Q: What does PBEsol give for SiO2: α-quartz with 2 H added, in charge state +2, structure e237aa?
A: The energy from the start is -0.45 eV.

Q: What does r²SCAN give for the silicon (001) face modified by adding 1 P and 2 H and removing 2 Si (structure no. 451755)?
A: The energy from the start is -0.40 eV.